DFT results

r2SCAN+SOC predicts that a (11-20)-oriented VMoC surface in P3m1, trigonal (7.4 Å film) has a workfunction of 3.9 eV. optB88-vdW gives a (10-11)-oriented Pd3S2 surface in R32, rhombohedral (4.4 Å film) a workfunction of 4.9 eV.